With r²SCAN, we obtain for Ga7Al2 in P-31m (remark: elastically unstable) a density of 5.79 g/cm³. Calculations on BaSrYSbO6 in P222 with r²SCAN yield a density of 6.06 g/cm³. With r²SCAN, we obtain for Fe4Pt5 in I4/mmm a density of 15.6 g/cm³. With r2SCAN+rVV10, we obtain for C8H12MnN2O4S in Pmc21 a density of 1.85 g/cm³. Calculations on MnFe3 in P63/mmc with r²SCAN yield a density of 7.65 g/cm³. Calculations on calcium bichromate in P21 with r²SCAN yield a density of 2.49 g/cm³. With r²SCAN, we obtain for CrSbS2 in P21/m a density of 4.68 g/cm³. With r²SCAN, we obtain for elemental silver in P6/mmm a density of 10.1 g/cm³. As measured, Ag (Fm-3m) has a density of 10490 kg/m³ (>99% pure). With r²SCAN, we obtain for Hf2NbZn in P4/mmm (remark: elastically unstable) a density of 11.3 g/cm³. With r²SCAN, we obtain for Ruddlesden–Popper Na2Gd2Ti3O10 a density of 5.40 g/cm³. Calculations on MgNb5O8 in P4/m with r²SCAN (remark: elastically unstable) yield a density of 5.92 g/cm³. With r²SCAN, we obtain for Ta8Cr in I4/mmm a density of 15.8 g/cm³. Calculations on vanadium dioxide fluoride in P212121 with r²SCAN yield a density of 3.15 g/cm³. Calculations on ordered Ba0.5Sr0.5CuSeF in P4mm with r²SCAN yield a density of 5.90 g/cm³. Calculations on Ba2CrNpO6 in Fm-3m with r2SCAN+U yield a density of 7.67 g/cm³. Calculations on InTa(PO4)2 in C2/m with r²SCAN yield a density of 4.26 g/cm³.